| formula | theory | shortest bond from adsorbate C to surface W [Å] | shortest bond from adsorbate H to surface W [Å] | longest C-H bond length within the adsorbate [Å] | longest C-C bond length within the adsorbate [Å] |
|---|---|---|---|---|---|
| CH3CH2CH2 adsorbed on the W (110) facet | rev-vdW-DF2 | 2.26 | 2.02 | 1.17 | 1.53 |